Calculated properties

r2SCAN run on NSiTi3 in Cmcm, (131) surface plane finished: γ_surf = 2.3 J/m^2
r2SCAN run on Ba3Ta2O8 in R-3m, (10-11) surface finished: γ_surf = 0.6 J/m^2
r²SCAN+rVV10 run on Br5InSn2 in I4/mcm, (114) surface plane finished: γ_surf = 0.2 J/m^2
r²SCAN+D4 run on GeScTe4 in Cmc21, (010) surface plane finished: γ_surf = 0.2 J/m^2
r2SCAN run on H4Ni3O5 in Pnma, (101) surface plane finished: γ_surf = 0.2 J/m^2
r²SCAN+rVV10 run on CdDyKTe3 in Cmcm, (041) surface plane finished: γ_surf = 0.4 J/m^2
r²SCAN+rVV10 run on Ga2S2Se2Sr in Cccm, (011) surface plane finished: γ_surf = 0.4 J/m^2
r2SCAN run on IrNd6O12 in R-3, (0001) surface plane finished: γ_surf = 0.8 J/m^2
r²SCAN+rVV10 run on AgCdInSe3 in I-42d, (106) surface plane finished: γ_surf = 0.5 J/m^2
r²SCAN+rVV10 run on Y6PoO12 in R-3, (0001) surface finished: γ_surf = 1.1 J/m^2
r2SCAN run on CuAl in Pm-3m, (221) surface finished: γ_surf = 1.0 J/m^2
r2SCAN run on BaGaPd in Pnma, (201) surface plane finished: γ_surf = 0.6 J/m^2
r2SCAN run on SrBi2Ta2O9 in I4/mmm, (103) surface finished: γ_surf = 1.1 J/m^2
r2SCAN run on AsS4Th5 in Immm, (010) surface plane finished: γ_surf = 0.8 J/m^2
r2SCAN run on La6O12Zr in R-3, (21-31) surface plane finished: γ_surf = 0.6 J/m^2
r²SCAN+rVV10 run on Al8Fe3 in C2/c, (10-1) surface plane finished: γ_surf = 1.8 J/m^2
PBEsol run on BaCuSn2 in Cmcm, (110) surface plane finished: γ_surf = 0.7 J/m^2
LDA run on Co2Ga3 in P-3m1, (02-21) surface plane, spin polarization neglected finished: γ_surf = 1.9 J/m^2
r²SCAN+rVV10 run on GeK2Se4 in P21/c, (210) surface plane finished: γ_surf = 0.3 J/m^2
r2SCAN run on rutile O2Ti in P42/mnm, (110) surface plane finished: γ_surf = 0.8 J/m^2; vs experiment: O2Ti (rutile, P42/mnm): mean surface energy 2.2 J/m² (calorimetry)
r²SCAN+U run on KNiO4Sb in Cm, (010) surface plane finished: γ_surf = 1.2 J/m^2
r2SCAN run on TiRhSi in Pnma, (111) surface finished: γ_surf = 2.3 J/m^2
r2SCAN run on cristobalite-type BPO4 in I-4, (112) surface finished: γ_surf = 0.9 J/m^2
r²SCAN+rVV10 run on TeF6 in Pnma, (021) surface finished: γ_surf = 0.1 J/m^2